DFT results

1. Si2CN4 [Aea2], point defect Mn_{Si}: DFT-r2SCAN number of singly occupied orbitals in the +1 charge state 2, number of singly occupied orbitals in the 0 charge state 3, number of singly occupied orbitals in the -1 charge state 4, number of singly occupied orbitals in the -2 charge state 5, local magnetic moment on the Mn atom in charge state +1, within its PAW sphere 1.82 μB, local magnetic moment on the Mn atom in charge state 0, within its PAW sphere 2.74 μB
2. SiH4 adsorbed on Ru/Si-terminated CsCl-type RuSi(110) precovered with 3.1 PF3 per nm², 0.97 nm² of surface per periodic cell: rev-vdW-DF2 (remark: this method missed its lab check on clean surfaces; an adsorbed state may be short-lived; it may split as it lands) ΔE_ads relative to the clean surface (positive = weaker adsorption) 0.30 eV
3. amorphous HfO2 with 6.7 OH per nm², surface O atom (bonded to H and Hf, and to Al of the adsorbate; level with the adsorbate-free surface's top heavy atom) beside the adsorbed product of the step O-H* + AlCl3 → O-AlCl2* + HCl, coverage 0.84 per nm²: PBEsol ΔSCF on r²SCAN+rVV10 geometries (remark: its lab check passed, but had no case like this; one small patch, and a learned potential made the glass; the product may have lower forms) EB(O 1s) (adsorbate-free surface E_vac = 0, calibrated to one experimental line) 537.32 eV, O 1s relative binding energy (substrate line set to zero) 2.81 eV
4. SiH2I2* → SiHI2* + H* over Si-terminated TaSi2(10-12) in the presence of 7.9 CH3 per nm², 1.53 nm² of surface per periodic cell: rev-vdW-DF2 (remark: the layer has a lower arrangement that the search missed; the surface itself rearranges; the saddle is mainly another motion than the bond's breaking) Si-H bond length in the transition state (breaking bond) 1.59 Å, rigid-slab imaginary frequency at the first-order saddle point, given as a positive number 146 cm⁻¹, net atomic Bader charges summed over the adsorbate in the transition state -0.18 e, ZPE correction to the forward barrier -0.07 eV